Relaxed structures from a DFT study of C on S's site next to W on Mo's site in MoS2 (P63/mmc); 2H polytype, at the measured lattice

They can include metastable forms, forms that only their symmetry keeps from distorting, and reference structures, such as a clean host or a free molecule. Many lattices were held, and may come from another functional. Learned potentials proposed many of the starting structures, and made any amorphous part.

A supercell with the defect (1 C, 23 Mo, 47 S and 1 W atoms, charge -1, net moment 1 μB), relaxed in r2SCAN:
72
Lattice="0 10.9777 0 9.507 -5.4889 0 -3.169 0 -12.324" pbc="T T T"
S 6.337 -1.836 -10.92
S 3.158 -1.837 -10.79
S -1.578 0.912 -10.789
S 1.589 0.91 -10.778
S 4.753 0.92 -10.788
S 0.008 3.652 -10.79
S 3.168 3.655 -10.773
S 6.337 3.663 -10.779
S -1.587 6.409 -10.788
S 1.577 6.399 -10.778
S 4.743 6.401 -10.789
S -0.002 9.144 -10.773
W 6.336 -3.606 -9.267
Mo 4.799 -0.947 -9.267
Mo -1.635 4.542 -9.267
Mo 1.585 -0.92 -9.226
Mo 0.004 1.828 -9.23
Mo 3.171 1.823 -9.225
Mo 6.336 1.828 -9.233
Mo 1.579 4.569 -9.225
Mo 4.753 4.573 -9.228
Mo -0.007 7.312 -9.224
Mo 3.161 7.317 -9.23
Mo -1.589 10.062 -9.228
C 6.336 -1.84 -8.247
S 3.209 -1.83 -7.684
S 1.586 0.91 -7.674
S 4.775 0.873 -7.686
S -1.613 0.951 -7.687
S -0.043 3.658 -7.684
S 3.17 3.657 -7.67
S 6.337 3.656 -7.676
S -1.609 6.361 -7.685
S 1.58 6.399 -7.674
S 4.779 6.44 -7.687
S -0.004 9.146 -7.67
S 6.339 -3.647 -4.644
S 1.587 -0.908 -4.643
S 4.76 -0.91 -4.645
S 7.919 -0.91 -4.645
S 0 1.838 -4.644
S 3.172 1.836 -4.643
S 6.339 1.836 -4.643
S 1.585 4.581 -4.644
S 4.756 4.582 -4.643
S 7.924 4.582 -4.642
S 0.001 7.326 -4.644
S 3.173 7.327 -4.644
Mo 7.923 -4.566 -3.09
Mo 3.173 -1.822 -3.089
Mo 6.34 -1.822 -3.085
Mo 1.587 0.922 -3.09
Mo 4.756 0.921 -3.09
Mo 7.925 0.921 -3.09
Mo 0.001 3.667 -3.089
Mo 3.172 3.666 -3.09
Mo 6.34 3.666 -3.088
Mo 1.588 6.412 -3.091
Mo 4.757 6.412 -3.089
Mo 0.002 9.155 -3.089
S 6.339 -3.654 -1.532
S 1.586 -0.908 -1.535
S 4.754 -0.907 -1.532
S 7.924 -0.906 -1.534
S 0.002 1.835 -1.536
S 3.171 1.836 -1.535
S 6.34 1.836 -1.535
S 1.588 4.582 -1.537
S 4.755 4.581 -1.534
S 7.924 4.581 -1.534
S 0.002 7.325 -1.535
S 3.171 7.326 -1.535

A supercell with the defect (1 C, 23 Mo, 47 S and 1 W atoms, charge -1, net moment 1 μB), relaxed in HSE06:
72
Lattice="0 10.9777 0 9.507 -5.4889 0 -3.169 0 -12.324" pbc="T T T"
S 6.336 -1.835 -10.901
S 3.157 -1.839 -10.773
S -1.577 0.91 -10.774
S 1.588 0.908 -10.762
S 4.753 0.92 -10.772
S 0.007 3.65 -10.773
S 3.167 3.653 -10.757
S 6.336 3.661 -10.762
S -1.589 6.409 -10.772
S 1.576 6.397 -10.761
S 4.74 6.398 -10.774
S -0.003 9.142 -10.757
W 6.335 -3.607 -9.267
Mo 4.798 -0.947 -9.269
Mo -1.635 4.542 -9.268
Mo 1.584 -0.921 -9.226
Mo 0.003 1.827 -9.23
Mo 3.17 1.821 -9.225
Mo 6.335 1.827 -9.233
Mo 1.579 4.568 -9.226
Mo 4.753 4.57 -9.228
Mo -0.007 7.31 -9.225
Mo 3.16 7.316 -9.23
Mo -1.59 10.059 -9.228
C 6.336 -1.839 -8.256
S 3.208 -1.831 -7.701
S -1.611 0.948 -7.702
S 1.585 0.908 -7.69
S 4.773 0.873 -7.702
S -0.043 3.657 -7.701
S 3.169 3.655 -7.687
S 6.336 3.654 -7.692
S -1.609 6.361 -7.701
S 1.579 6.398 -7.69
S 4.776 6.436 -7.701
S -0.004 9.144 -7.687
S 6.34 -3.646 -4.628
S 1.588 -0.907 -4.627
S 4.76 -0.909 -4.629
S 7.921 -0.909 -4.628
S 0.001 1.839 -4.628
S 3.172 1.838 -4.627
S 6.34 1.837 -4.628
S 1.586 4.582 -4.627
S 4.757 4.583 -4.627
S 7.925 4.583 -4.627
S 0.002 7.327 -4.627
S 3.174 7.328 -4.628
Mo 7.924 -4.565 -3.09
Mo 3.173 -1.821 -3.09
Mo 6.341 -1.821 -3.085
Mo 1.587 0.923 -3.09
Mo 4.757 0.922 -3.09
Mo 7.926 0.922 -3.09
Mo 0.002 3.668 -3.089
Mo 3.173 3.668 -3.09
Mo 6.341 3.667 -3.089
Mo 1.589 6.413 -3.091
Mo 4.758 6.413 -3.089
Mo 0.003 9.156 -3.089
S 1.587 -0.906 -1.552
S 7.925 -0.905 -1.551
S 0.002 1.837 -1.553
S 3.172 1.838 -1.552
S 6.341 1.837 -1.551
S 1.588 4.583 -1.553
S 4.756 4.582 -1.551
S 7.925 4.582 -1.551
S 0.003 7.326 -1.552
S 3.172 7.327 -1.551
S 6.34 -3.652 -1.549
S 4.755 -0.906 -1.549

A supercell with the defect (1 C, 23 Mo, 47 S and 1 W atoms, charge -1, net moment 1 μB), relaxed in PBEsol:
72
Lattice="0 10.9777 0 9.507 -5.4889 0 -3.169 0 -12.324" pbc="T T T"
S 6.334 -1.837 -10.924
S 3.157 -1.843 -10.784
S -1.577 0.907 -10.785
S 1.587 0.904 -10.774
S 4.752 0.916 -10.783
S 0.005 3.647 -10.784
S 3.165 3.65 -10.77
S 6.335 3.659 -10.776
S -1.59 6.405 -10.783
S 1.575 6.394 -10.773
S 4.738 6.396 -10.786
S -0.003 9.138 -10.77
W 6.333 -3.608 -9.266
Mo 4.799 -0.952 -9.265
Mo -1.639 4.537 -9.265
Mo 1.582 -0.926 -9.225
Mo 0.003 1.822 -9.228
Mo 3.169 1.819 -9.224
Mo 6.334 1.826 -9.232
Mo 1.578 4.563 -9.225
Mo 4.749 4.567 -9.228
Mo -0.009 7.308 -9.224
Mo 3.157 7.311 -9.228
Mo -1.589 10.056 -9.229
C 6.334 -1.842 -8.259
S 3.204 -1.834 -7.688
S -1.612 0.941 -7.69
S 1.586 0.904 -7.676
S 4.772 0.872 -7.689
S -0.042 3.654 -7.688
S 3.168 3.652 -7.673
S 6.335 3.653 -7.68
S -1.609 6.36 -7.689
S 1.576 6.393 -7.676
S 4.774 6.43 -7.69
S -0.006 9.141 -7.673
S 6.342 -3.643 -4.639
S 1.589 -0.904 -4.641
S 4.761 -0.905 -4.64
S 7.923 -0.905 -4.64
S 0.001 1.844 -4.641
S 3.174 1.841 -4.641
S 6.342 1.839 -4.641
S 1.587 4.585 -4.641
S 4.758 4.587 -4.64
S 7.926 4.587 -4.64
S 0.003 7.33 -4.641
S 3.176 7.332 -4.642
Mo 7.926 -4.561 -3.089
Mo 3.174 -1.817 -3.089
Mo 6.343 -1.818 -3.084
Mo 1.589 0.927 -3.091
Mo 4.758 0.926 -3.09
Mo 7.928 0.925 -3.09
Mo 0.003 3.672 -3.088
Mo 3.174 3.671 -3.091
Mo 6.343 3.67 -3.09
Mo 1.59 6.416 -3.092
Mo 4.759 6.416 -3.089
Mo 0.005 9.16 -3.09
S 6.341 -3.649 -1.535
S 1.588 -0.903 -1.539
S 4.756 -0.902 -1.535
S 7.927 -0.902 -1.536
S 0.004 1.84 -1.538
S 3.173 1.841 -1.539
S 6.342 1.841 -1.539
S 1.59 4.587 -1.539
S 4.757 4.585 -1.538
S 7.926 4.585 -1.538
S 0.005 7.33 -1.539
S 3.172 7.33 -1.538

A supercell with the defect (1 C, 23 Mo, 47 S and 1 W atoms, charge -1, net moment 1 μB), relaxed in RPBE:
72
Lattice="0 10.9777 0 9.507 -5.4889 0 -3.169 0 -12.324" pbc="T T T"
S 6.335 -1.836 -10.932
S 3.158 -1.841 -10.8
S -1.576 0.907 -10.801
S 1.589 0.905 -10.789
S 4.753 0.917 -10.799
S 0.006 3.648 -10.8
S 3.166 3.651 -10.785
S 6.336 3.66 -10.791
S -1.588 6.406 -10.799
S 1.575 6.394 -10.789
S 4.739 6.396 -10.801
S -0.002 9.14 -10.786
W 6.334 -3.609 -9.263
Mo 4.799 -0.95 -9.263
Mo -1.637 4.539 -9.263
Mo 1.584 -0.925 -9.224
Mo 0.004 1.823 -9.228
Mo 3.171 1.819 -9.223
Mo 6.335 1.826 -9.232
Mo 1.578 4.564 -9.224
Mo 4.751 4.569 -9.227
Mo -0.008 7.309 -9.223
Mo 3.159 7.312 -9.228
Mo -1.588 10.058 -9.227
C 6.336 -1.841 -8.236
S 3.207 -1.834 -7.67
S -1.611 0.945 -7.672
S 1.587 0.905 -7.66
S 4.774 0.871 -7.671
S -0.043 3.654 -7.67
S 3.169 3.653 -7.656
S 6.336 3.654 -7.663
S -1.609 6.36 -7.671
S 1.577 6.395 -7.66
S 4.775 6.433 -7.671
S -0.005 9.142 -7.656
S 6.34 -3.643 -4.66
S 1.588 -0.905 -4.657
S 4.761 -0.907 -4.661
S 7.92 -0.907 -4.661
S 0.001 1.842 -4.658
S 3.173 1.84 -4.657
S 6.34 1.839 -4.658
S 1.586 4.584 -4.658
S 4.757 4.586 -4.657
S 7.925 4.585 -4.656
S 0.002 7.329 -4.658
S 3.174 7.331 -4.659
Mo 7.924 -4.562 -3.091
Mo 3.174 -1.818 -3.091
Mo 6.341 -1.819 -3.087
Mo 1.588 0.926 -3.092
Mo 4.757 0.924 -3.091
Mo 7.926 0.924 -3.092
Mo 0.002 3.671 -3.091
Mo 3.173 3.67 -3.091
Mo 6.342 3.67 -3.09
Mo 1.589 6.415 -3.092
Mo 4.758 6.416 -3.091
Mo 0.003 9.159 -3.09
S 6.34 -3.649 -1.521
S 1.588 -0.904 -1.523
S 4.756 -0.904 -1.521
S 7.925 -0.903 -1.523
S 0.002 1.839 -1.525
S 3.172 1.84 -1.524
S 6.341 1.839 -1.523
S 1.588 4.586 -1.525
S 4.756 4.585 -1.523
S 7.925 4.585 -1.523
S 0.003 7.328 -1.523
S 3.172 7.33 -1.523
